First-principles data

Q: What does WC give for Cd at the In position (site 3 of 3) in rhombohedral In<sub>3</sub>Ga<sub>3</sub>AlP<sub>7</sub> (R3m, rhombohedral) (1 out of 9) (remark: doubtful)?
A: The total magnetic moment per cell is 0.449 μB and the highest spin magnetic moment among all atomic sites is 0.034 μB.

Task: estimate the DFT (r2SCAN) result for neutral Mg on the Al site (site 3 of 6) in rhombohedral MgAl<sub>10</sub>O<sub>16</sub> (R3m, rhombohedral) (27-atom simulation cell).
Answer: total magnetic moment per cell 0.999 μB and highest spin magnetic moment among all atomic sites 0.119 μB

Q: What does hybrid DFT (HSE06) give for Pt at the Ni position (site 1 of 2) in trilayer nickelate La438 (1 out of 6)?
A: The total magnetic moment per cell is 4 μB and the highest spin magnetic moment among all atomic sites is 0.981 μB.

Task: estimate the r2SCAN+D4 result for a neutral As self-interstitial in triclinic In<sub>4</sub>Ga<sub>3</sub>PAs<sub>6</sub> (P1, triclinic) (28-atom simulation cell) (remark: doubtful).
Answer: total magnetic moment per cell 0.333 μB and highest spin magnetic moment among all atomic sites 0.080 μB

Task: estimate the DFT (LDA) result for As at the O position in orthorhombic LaGaOS<sub>2</sub> (Pbcm, orthorhombic) (1 out of 8).
Answer: total magnetic moment per cell 1 μB and highest spin magnetic moment among all atomic sites 0.478 μB

Q: What does DFT (PBEsol) give for Ru substituting for In in Ni3In (Pm-3m) (12.5% Ru) (remark: doubtful)?
A: The total magnetic moment per cell is 0.593 μB.

Q: What does DFT (PBEsol) give for Mn substituting for Sn in ZnSnSb2 (I-42d) (10% Mn) (remark: doubtful: the moment doesn't fit the electron count, so bands are partly filled on this k-mesh)?
A: The total magnetic moment per cell is 3.789 μB and the highest spin magnetic moment among all atomic sites is 3.791 μB.

Q: What does DFT (PBEsol) give for a Co substitutional in fcc iridium (Fm-3m, cubic) (1 out of 27) (remark: doubtful)?
A: The total magnetic moment per cell is 1.224 μB and the highest spin magnetic moment among all atomic sites is 0.791 μB.

Q: What does AK13 give for Ru at the Ga position in cubic gallium arsenide (1 out of 16)?
A: The total magnetic moment per cell is 1 μB and the highest spin magnetic moment among all atomic sites is 0.656 μB.

Task: estimate the DFT (LDA) result for Si at the B position in orthorhombic In<sub>2</sub>AlBAs<sub>4</sub> (Amm2, orthorhombic) (1 out of 4) (remark: doubtful).
Answer: total magnetic moment per cell 0.004 μB and highest spin magnetic moment among all atomic sites 0.000 μB

Q: What does r2SCAN+rVV10 give for Ra at the La position in rhombohedral LiLa<sub>2</sub>FeO<sub>6</sub> (R-3, rhombohedral) (1 out of 8) (remark: not the ground state)?
A: The total magnetic moment per cell is 13 μB and the highest spin magnetic moment among all atomic sites is 2.415 μB.

Task: estimate the DFT (r2SCAN) result for Al at the Mg position in rhombohedral magnesium zirconate (R-3, rhombohedral) (1 out of 8).
Answer: total magnetic moment per cell 1 μB and highest spin magnetic moment among all atomic sites 0.167 μB

Q: What does hybrid DFT (HSE06) give for a neutral Fr self-interstitial in rhombohedral Fr<sub>2</sub>HCl (R-3m, rhombohedral) (28-atom simulation cell) (remark: doubtful)?
A: The total magnetic moment per cell is 1 μB.

Task: estimate the DFT (PBEsol) result for Si at the Ge position in cubic Mn<sub>2</sub>CoGe (F-43m, cubic) (1 out of 8) (remark: doubtful: a reported test of magnetic order or of stability may not show what is said of it).
Answer: total magnetic moment per cell 24 μB and highest spin magnetic moment among all atomic sites 2.781 μB

Q: What does DFT (r2SCAN) give for a neutral Rh vacancy (next to 2 Ni and 10 Rh) in Rh7Ni (Fm-3m) (32-atom cell) (remark: doubtful)?
A: The total magnetic moment per cell is 11.65 μB.

Task: estimate the DFT (PBEsol) result for Cd substituting for In in InAsS4 (I-4) (1 in 5) (remark: doubtful: the moment doesn't fit the electron count, so bands are partly filled on this k-mesh).
Answer: total magnetic moment per cell 0.525 μB and highest spin magnetic moment among all atomic sites 0.039 μB

Q: What does DFT (r2SCAN) give for Ir at the Co position (next to 2 B) in cubic Co<sub>21</sub>Ga<sub>2</sub>B<sub>6</sub> (Fm-3m, cubic) (1 out of 21) (remark: doubtful)?
A: The total magnetic moment per cell is 24.31 μB.

Q: What does DFT (r2SCAN) give for Sb substituting for S (site 1 of 4) in Mg2Pb5S7 (C2/m) (1 in 21) (remark: doubtful: the moment doesn't fit the electron count, so bands are partly filled on this k-mesh)?
A: The total magnetic moment per cell is 0.556 μB and the highest spin magnetic moment among all atomic sites is 0.153 μB.

Q: What does DFT (PBEsol) give for a neutral O vacancy defect (next to 4 Mg and 2 V) in monoclinic Mg<sub>3</sub>VO<sub>4</sub> (P2/c, monoclinic) (32-atom simulation cell)?
A: The total magnetic moment per cell is 0.000 μB and the highest spin magnetic moment among all atomic sites is 2.056 μB.

Q: What does r2SCAN+D3(BJ) give for a neutral Cd vacancy defect (site 1 of 3) in monoclinic Mg<sub>2</sub>Cd<sub>3</sub>Zn<sub>3</sub>S<sub>8</sub> (Pm, monoclinic) (32-atom simulation cell) (remark: doubtful: the moment doesn't fit the electron count, so bands are partly filled on this k-mesh)?
A: The total magnetic moment per cell is 1.778 μB and the highest spin magnetic moment among all atomic sites is 0.303 μB.

Q: What does DFT (r2SCAN) give for neutral Np on the Al site in cubic NpAl<sub>3</sub> (Pm-3m, cubic) (32-atom simulation cell) (remark: doubtful: the moment doesn't fit the electron count, so bands are partly filled on this k-mesh)?
A: The total magnetic moment per cell is 2.59 μB and the highest spin magnetic moment among all atomic sites is 3.753 μB.

Task: estimate the PBEsol+SOC result for W at the vanadium position in tetragonal scheelite bismuth vanadate (1 out of 4).
Answer: total magnetic moment per cell 0.904 μB, highest spin magnetic moment among all atomic sites 0.307 μB and magnitude of the largest atomic orbital magnetic moment 0.012 μB

Q: What does DFT (r2SCAN) give for a neutral Sb vacancy defect (site 1 of 2) in monoclinic ScBiSb<sub>2</sub>Te<sub>6</sub> (Cm, monoclinic) (30-atom simulation cell) (remark: doubtful)?
A: The total magnetic moment per cell is 1.027 μB and the highest spin magnetic moment among all atomic sites is 0.121 μB.

Q: What does hybrid DFT (HSE06) give for Al at the Pt position in hexagonal BaPt (P6<sub>3</sub>/mmc, hexagonal) (6.25% Al substitution) (remark: doubtful: the k-mesh, or the interpolation on it, may be too coarse)?
A: The total magnetic moment per cell is 0.000 μB and the highest spin magnetic moment among all atomic sites is 0.000 μB.